First-principles data

Compound, Symmetry, System, Theory, Result
wurtzite cadmium(II) selenide, P63mc, +2.25% shear strain between [1-100] and [0001], PET-MAD-S 1.6 (machine-learned potential), energy relative to the unstrained cell 0.638 meV/atom; shear stress 0.286 GPa
Al4NPAs2, P-42m, "+2% biaxial strain in the (001) plane, other dimensions held", MS2, "energy relative to the unstrained cell 9.858 meV/atom; mean in-plane stress, positive in tension 4.227 GPa"
zinc-blende ZnS, F-43m, +6.75% shear strain between [110] and [001], BLYP+D3(BJ), energy relative to the unstrained cell 13.27 meV/atom; shear stress 3.231 GPa
rhombohedral K2 O8 Pb1 Se2, R-3m, "-2.4% biaxial strain in the (11-20) plane, other dimensions held", PET-OMat-S+D3(BJ) (machine-learned potential), "energy relative to the unstrained cell 6.239 meV/atom; mean in-plane stress, positive in tension -2.889 GPa"
tetragonal Ba2 Be1 N2, I4/mmm, +0.75% uniaxial strain along [100], DFT (r2SCAN), "energy relative to the unstrained cell 0.308 meV/atom; uniaxial stress, positive in tension 0.643 GPa"
monoclinic Bi1 O3 Sc1, Cc, +1.5% biaxial strain in the (001) plane, PET-OMAD-S (machine-learned potential), "energy relative to the unstrained cell 2.547 meV/atom; mean in-plane stress, positive in tension 1.953 GPa"
monoclinic Cu2 Ga2 S1 Te3, C2, +1% biaxial strain in the (001) plane, DFT (PBEsol), "energy relative to the unstrained cell 1.450 meV/atom; mean in-plane stress, positive in tension 0.945 GPa"
rhombohedral gallium monosulfide, R-3m, +1.12% shear strain between [1-100] and [0001], PET-OMat-S+D3(BJ) (machine-learned potential), energy relative to the unstrained cell 0.099 meV/atom; shear stress 0.117 GPa